Within WC, ordered Cu$_{2}$ZrSe$_{1.5}$S$_{1.5}$ (space group Cm) is found to have a calculated band gap of 0.38 eV.
SrCu$_{3}$Si$_{2}$ (space group P6/mmm) was studied in revTPSS, where its calculated band gap equals 0.00 eV.
Within HSE12s, Mg$_{2}$HfIn (space group C2/m) is found to have a calculated band gap of 0.00 eV.
Within HSE06, Ir$_{2}$PtZn$_{4}$ (space group Cmmm) is found to have a calculated band gap of 0.00 eV.
LuSeF (space group P4/nmm) was studied in SCAN+rVV10, where its calculated band gap equals 1.41 eV.
Within r²SCAN0+SOC, CaSb$_{2}$SnO$_{6}$ (space group R3) is found to have a calculated band gap of 5.29 eV.
Within PBEsol, ordered In$_{0.5}$Al$_{0.5}$ (space group P$\bar{1}$) (on the lattice of InSn) is found to have a calculated band gap of 0.00 eV.
Within HSE06, Cu$_{2}$SiSe$_{3}$ (space group Imm2) (remark: doubtful) is found to have a calculated band gap of 0.62 eV.